Simulation summary

Within LDA, ZrBaN2 [P4/nmm] is found to have a formation energy from the elements of -1.59 eV per atom.
Ni4Pt12Si16B [Pm] (no spin) was studied in r2SCAN, where its formation energy from the elements equals -0.50 eV per atom.
Within HSE06, In2Mg2Te5 [P-3m1] is found to have a theoretical E_g (direct) of 1.11 eV and a theoretical electronic band gap E_g with SOC included of 0.84 eV.
Within r2SCAN, Hf5N4 [P-3m1] (no spin) is found to have a V/N of 12.9 Å³/atom.
LiRbHPO3 [C2] was studied in HSE06, where its theoretical E_g (direct) equals 7.73 eV.
Within r2SCAN, CoFe6Si [P4/mmm] is found to have a mean E_vac for a set of vacancies of 1.38 eV.
calcite-type aluminum orthoborate was studied in an optimally tuned hybrid, where its theoretical band gap E_g equals 9.75 eV.
Tm2RaO4 [Cmcm] was studied in HSE06 (remark: 4f levels left out), where its theoretical band gap E_g equals 4.40 eV.